Ba$_{2}$BiInS$_{5}$ (Cmc2$_{1}$)
functional: r²SCAN+rVV10
electron effective mass: 0.33 m0

NaAg$_{4}$F$_{7}$ (P1)
functional: r²SCAN
electron effective mass: 14.00 m0

Fe$_{2}$Al$_{4}$Si$_{5}$O$_{18}$ (Cccm)
functional: r²SCAN+U
electron effective mass: 22.00 m0

K$_{2}$SrSnTe$_{4}$ (I$\bar{4}$2m)
functional: r²SCAN+rVV10
electron effective mass: 0.41 m0

CaMgB$_{14}$ (Imma)
functional: r²SCAN
electron effective mass: 0.34 m0

Cs3SbO3 (P213)
functional: r²SCAN+rVV10
electron effective mass: 2.30 m0

MnGe$_{2}$F$_{6}$ (C2/c)
functional: r²SCAN+U+rVV10
electron effective mass: 1.20 m0

NaAlAsH (P63mc)
functional: r²SCAN
electron effective mass: 0.35 m0

CsInCl$_{2}$F$_{2}$ (P4/mmm)
functional: r²SCAN+rVV10
electron effective mass: 0.43 m0

C10H14 (P21/c)
functional: r²SCAN+rVV10
electron effective mass: 4.40 m0

C$_{8}$H$_{11}$Cl$_{2}$O$_{2}$PPd (P$\bar{1}$)
functional: r²SCAN+rVV10
electron effective mass: 21.00 m0

Cs$_{3}$RuOF$_{5}$ (I4mm)
functional: r²SCAN
electron effective mass: 11.00 m0